compound  functional  compound formation energy per antimony atom in the random phase approximation [eV]
rock-salt YSb  derived from the RPA on formation and cohesion (on PBEsol's orbitals)  -2.66